DFT results

Calculations on a pair made of gallium-site iron and nitrogen-site sulfur in gallium(III) nitride (charge 0, spin 2, about Cs symmetry, nucleus: Ga with 4 N at 1.92 to 1.97 Å, 2.88 Å from the atom with the most spin, mean of 2 alike) with PBEsol on HSE06 geometries (remark: the isotropic part lacks core polarization) yield an isotropic ⁶⁹Ga hyperfine coupling a of 6.62 MHz and an axial ⁶⁹Ga hyperfine coupling b (A∥ = a + 2b) of 0.84 MHz.